Simulation summary

Ni3In [P63/mmc], Al substituting for In, 1 in 6 by OFR2 (remark: doubtful) → net spin magnetic moment per cell 3.493 Bohr magnetons
In4HgP4S [R3m, no. 160], Sb incorporated on the S sublattice, sublattice concentration 1/4 by r2SCAN meta-GGA (remark: doubtful: the moment doesn't fit the electron count, so bands are partly filled on this k-mesh) → net spin magnetic moment per cell 0.778 Bohr magnetons, largest single-site spin moment (m_max) 0.214 Bohr magnetons
VCsCl6 [F-43m, no. 216], Mo incorporated on the vanadium sublattice, sublattice concentration 1/4 by SCAN → net spin magnetic moment per cell 1 Bohr magnetons, largest single-site spin moment (m_max) 0.784 Bohr magnetons
ordered AlAs0.875Sb0.125 [Cm, no. 8], Pb incorporated on the Al sublattice (site 5 of 8), sublattice concentration 1/16 by DFT (PBEsol) (remark: doubtful: it relaxed to a cell whose proportions differ from the given one's by over 8%) → net spin magnetic moment per cell 0.316 Bohr magnetons, largest single-site spin moment (m_max) 0.034 Bohr magnetons
ZnWO4 [P2/c], Au substituting for Zn, 1 in 4 by GAM → net spin magnetic moment per cell 0.958 Bohr magnetons, largest single-site spin moment (m_max) 0.472 Bohr magnetons
CsHPtF6 [C2, no. 5], neutral F interstitial, 36-atom host supercell by GAM → net spin magnetic moment per cell 1 Bohr magnetons, largest single-site spin moment (m_max) 0.261 Bohr magnetons
L12 SnPd3, Mn incorporated on the Pd sublattice, sublattice concentration 1/24 by r2SCAN meta-GGA (remark: doubtful: the moment doesn't fit the electron count, so bands are partly filled on this k-mesh) → net spin magnetic moment per cell 4.111 Bohr magnetons, largest single-site spin moment (m_max) 4.244 Bohr magnetons
Al3Co3Si [R-3m, no. 166], Ga incorporated on the Si sublattice, sublattice concentration 1/4 by HSEsol (remark: doubtful) → net spin magnetic moment per cell 6.179 Bohr magnetons